DFT results

Formula & System & Theory & Remark & Energy referenced to oxygen adsorbed on the surface [eV] \\
\hline
interstitially dissolved O in the subsurface region of NiSi(111) terminated by Ni and Si & axes b < a < c, the most weakly bound atom of an adsorbed layer of 10.4 O atoms/nm² (8 per cell), with the others left on the surface, most stable site up to 2.15 Å deep & RPBE on rescaled rev-vdW-DF2 geometries & the same calculation in rev-vdW-DF2 missed its lab check on pure metals; the layer reconstructs the surface, and other reconstructions may be lower; metastable, as a structure with another adatom moved lies lower & 0.64 \\